the gas-phase dissociative ionization e⁻ + BH(tBu)2 → BH(tBu) + tBu⁺ + 2 e⁻ was studied in CCSD(T)//ωB97X-D3(BJ) (remark: not checked against measurements), where its thermochemical threshold at 0 K equals 10.82 eV.